DFT results

We ran r2SCAN+D3(BJ) on rhombohedral CaMgAsI in R$\bar{3}$m and found that its volume is 29.1 Å^3/atom.

When rhombohedral Na$_2$ZnGeCl$_6$ in R3 is calculated with vdW-DF3-opt1, the computed bandgap is 3.49 eV.